| Compound | Symmetry | Case | Functional | Remark | Electron band mass [m_0] |
|---|---|---|---|---|---|
| Pb3MgS4 | R-3m | - | DFT (LDA) | doubtful: the gap is so narrow that the bands may be inverted | 0.26 |
| AlGaO3 | R-3 | - | DFT-PBE | - | 0.31 |
| In3GaTeSe3 | P3m1 | +2% uniaxial strain along [0001], other dimensions held | PBE+D3(BJ) | - | 0.08 |
| AlB3N3P | P3m1 | - | r²SCAN+D3(BJ) | - | 0.39 |
| InAl2P2As | P3m1 | +2.25% shear strain between [1-100] and [11-20] | LAK | - | 0.38 |
| CsBSe3 | P21/c | -3% uniaxial strain along [010], other dimensions held | DFT-PBEsol | doubtful: the differences between the cells may be largely numerical noise or rounding | 1.05 |
| Ba2HgGa2O6 | R-3m | - | PBE+D3 | - | 0.22 |
| SiGe | Cm | - | GFN1-xTB (tight binding) | doubtful | 0.32 |
| KCuZrS3 | Cmcm | +2% biaxial strain in the (100) plane | DFT-PBE | doubtful | 0.73 |
| CsCNO | Pnma | - | PBE+D3(BJ) | - | 0.58 |
| β-Mn2V2O7 | C2/m | +1.5% uniaxial strain along [100] | DFT-r2SCAN | - | 1.46 |
| ZrSiC2 | Cm | at 6 GPa | DFT-PBE | doubtful: the gap is so narrow that the bands may be inverted | 1.90 |
| InYTe3 | Cc | - | DFT-PBE | - | 0.52 |
| antifluorite Mg2C | - | - | r²SCAN+D4 | - | 0.27 |
| LaYGeI2 | - | two-dimensional structure, +0.75% biaxial strain in its plane | DFT-PBE | - | 0.27 |
| GeBiSb3S7 | P3m1 | - | DFT (LDA) | - | 0.20 |